solid Sr2(C9H19N4)4 (C9H19N4 has SMILES CC(=CC(C)=NN(C)C)[N-]N(C)C) (crystal of discrete molecules packed in P21/c, 2 f.u. in the primitive cell) was studied in rev-vdW-DF2, where its mean Sr-N bond length equals 2.636 Å, its mean Sr-C bond length equals 3.137 Å, its shortest intermolecular N-H contact equals 2.57 Å, its shortest intermolecular C-H contact equals 2.72 Å and its shortest intermolecular H-H contact equals 2.20 Å.